t-HfO<sub>2</sub> (112) slab in vacuum (P42/nmc, 8 cation layers), 3 adsorbed H<sub>2</sub>O per face per 36 Å² surface unit cell, indices based on a 3.6 × 3.6 × 5.2 Å unit cell
functional: r²SCAN+rVV10
remark: not checked against measurements; it may have no barrier to the lower form; only metastable
effective coordination number in cation layer 1 (counted from the surface, mean of both faces): 5.8
effective coordination number in cation layer 2 (counted from the surface, mean of both faces): 6.4
effective coordination number in cation layer 3 (counted from the surface, mean of both faces): 6.5
effective coordination number in cation layer 4 (counted from the surface, mean of both faces): 6.2

t-Hf<sub>0.5</sub>Zr<sub>0.5</sub>O<sub>2</sub> (100) slab in vacuum (P42/nmc, 8 cation layers), indexed using lattice parameters 3.6, 3.6 and 5.2 Å, Hf planes alternating with Zr planes, 1 O-to-NH exchange(s) per 37 Å² on each of the two surfaces
functional: r²SCAN+rVV10
remark: not checked against measurements; the film left that phase as it relaxed, and what it became depends on the search
effective coordination number in cation layer 1 (counted from the surface, mean of both faces): 5.6
effective coordination number in cation layer 2 (counted from the surface, mean of both faces): 6.4
effective coordination number in cation layer 3 (counted from the surface, mean of both faces): 6.3
effective coordination number in cation layer 4 (counted from the surface, mean of both faces): 6.4

freestanding ZrO<sub>2</sub> membrane with (001) faces and 6 cation layers, derived from the polar oIII polymorph (Pca2_1), polarization axis c, -3% applied biaxial strain, adsorbate-free, faces identified by their as-cleaved polarity
functional: r²SCAN+rVV10
remark: not checked against measurements; the film left that phase as it relaxed, and what it became depends on the search
effective coordination number in cation layer 1 (counted from the polarization's positive face): 4.6
effective coordination number in cation layer 2 (counted from the polarization's positive face): 5.8
effective coordination number in cation layer 3 (counted from the polarization's positive face): 6.2
effective coordination number in cation layer 4 (counted from the polarization's positive face): 6.2
effective coordination number in cation layer 5 (counted from the polarization's positive face): 5.8
effective coordination number in cation layer 6 (counted from the polarization's positive face): 4.6